First-principles data

Crystal; Symmetry; Case; Method; Remark; Result
fluorine substituting for oxygen in amorphous InGaZnO₄ generated with a cooling rate of 3 K/ps; -; charge -1, as a fluoride ion, with two electrons trapped near it, with F bonded to Ga at 1.99 Å, In at 2.12 Å, In at 2.32 Å; r2SCAN; "a learned potential made the glass; in a larger cell the conduction band may take its electrons"; "wavenumber of the highest harmonic normal mode of the defect in a frozen host 429 cm⁻¹; net Bader charge of that fluorine atom -0.79 e"
atomic oxygen occupying a subsurface interstice of aluminum/nickel-terminated NiAl(110); -; 1.4 O atoms/nm², lowest-energy site 2.15–4.3 Å below the surface; rev-vdW-DF2; -; "z(O) − z(top atoms of clean surface) -2.38 angstrom; nearest-neighbor O–Al distance 1.86 angstrom; nearest-neighbor O–Ni distance 1.93 angstrom; Bader charge on O -1.59 e"
amorphous In-Ga-Zn oxide (In:Ga:Zn = 10:1:1); -; "O atom (bonded to 2 In, 1 Ga and 1 Zn; 3.58 Å from the defect) at an O vacancy holding one H (charge +1; as H on metal; the missing O was bonded to 2 In, 1 Ga and 1 Zn; nearest metals In at 2.1 Å, Zn at 2.2 Å, In at 2.2 Å, Ga at 2.4 Å and In at 3.6 Å)"; HSE06 on r2SCAN geometries; "such values missed their lab check; a learned potential made the glass"; ¹⁷O C_Q 3.13 MHz
bare Co(0001); -; butylphosphonic acid adsorbed, 1.47 nm² cell; r2SCAN+rVV10; -; "shortest O–Co distance between the molecule and the surface (O in the molecule, Co in the surface) 2.13 angstrom; largest P-O bond stretch on adsorption 4 %; Bader charge of the adsorbate -0.07 e"
wurtzite-structure AlN with 8.33% of its cation sites occupied by Y; -; stress-free, single Al₄₄Y₄N₄₈ special quasirandom structure, collective polarization reversal through the hexagonal-BN-like intermediate; r2SCAN; "the same calculation in r2SCAN+rVV10 missed its lab check; real films switch at far lower fields"; "intrinsic Ec from the steepest slope of the path (forward) 29.4 MV/cm; backward-switching intrinsic Ec, from the steepest gradient of the energy–polarization path 29.3 MV/cm"
supported Co_2 cluster on Ru(0001) with a quarter-monolayer (2×2) adlayer of hcp-site O; -; most stable configuration found, no reaction with the surface; r2SCAN+rVV10; "this method missed its lab check; rests on an intact structure that is metastable against reacting with the surface; the slab's magnetism may be an artefact; the reference is hcp Co, though this method puts fcc lower"; energy per metal atom referenced to the bulk phase of the metal 1.15 eV
gaseous hfac; -; name: the neutral radical of the hexafluoroacetylacetonato ligand; ωB97M-V without VV10//ωB97X-D3(BJ); not checked against measurements; mean static electronic polarisability 10.8 Å^3
α-Al2O3; R-3c; interstitial Cu; r2SCAN with HSE06 band edges; "a lower state may be missing; less sure for a partly filled d or f shell; an unsure finite-size correction; the host's gap may be too narrow"; "E(+3/+2) - E_VBM 1.26 eV; E_CBM - E(+3/+2) 6.85 eV"